First-principles data

## Na2TeCl6 (space group R-3)
DFT-HSE06 results
calculated layer band gap: 4.00 eV

## CdBeS2 (space group Pna21), In_Cd, Δμ at the growth limit of lowest defect ΔH_f
r²SCAN with HSE06 band edges results
formation energy with Fermi level at valence band top (charge +1): -1.73 eV
formation energy with Fermi level at valence band top (charge -1): 4.17 eV

## LaPdSn(10-10) slab (space group P-62m), terminated by half a layer of LaPdSn over Sn
DFT-r2SCAN results
outer atoms move out from slab middle (Pd): -0.42 Å
outer atoms move out from slab middle (La): -0.16 Å
outer atoms move out from slab middle (Sn): 0.06 Å

## Ta2V0.25Fe0.75O6 (space group P42/mnm), randomly mixed alloy
r²SCAN+U results
mean nearest neighbour distances (V–O): 2.13 Å
mean nearest neighbour distances (Fe–O): 2.14 Å

## Ba2CaTe3 (space group P-3m1), F_Te, 2d position, fractional coordinates 1/3, 2/3, 0.86, growth conditions that best promote this defect
r²SCAN+rVV10 with HSE06 band edges results
formation energy with Fermi level at valence band top (charge +1): -0.66 eV
formation energy with Fermi level at valence band top (charge 0): 1.48 eV

## Sr2In2O5 (space group C2/m), Sr_i
DFT-HSE06 results
remark: further charges may be stable
transition level above valence band (+2/+1): 2.94 eV
transition level below conduction band (+2/+1): 0.09 eV
transition level above valence band (+1/0): 3.01 eV
transition level below conduction band (+1/0): 0.02 eV

## CaNi4B(0001) slab (space group P6/mmm), terminated by 3 Ni over CaB2
DFT-r2SCAN results
work function: 4.9 eV

## La2BiCuS5(001) slab (space group Pnma), terminated by Cu over S, from the bulk band edges
DFT-HSE06 results
electron affinity: 3.8 eV

## rhombohedral B13C2, Zr as a dilute alloying solute
DFT-r2SCAN results
remark: it replaces B
heat of solution at saturation: 1.40 eV
change of volume: 4.9 Å³ per solute atom

## alpha-Al2O3 (space group R-3c), C on O's site next to interstitial H
DFT-HSE06 results
net spin moment (charge 0): 1 μB

## alpha-SrCN2 (space group Pnma), Ba on Sr's site, in the growth that favours it most
r²SCAN with HSE06 band edges results
formation energy with Fermi level at valence band top (charge 0): 0.24 eV
formation energy with Fermi level at valence band top (charge -1): 5.61 eV
formation energy with Fermi level at valence band top (charge -2): 9.85 eV

## Ni0.938Sn0.062O (space group Fm-3m), random alloy
r²SCAN+U results
formation energy: -1.2 eV per atom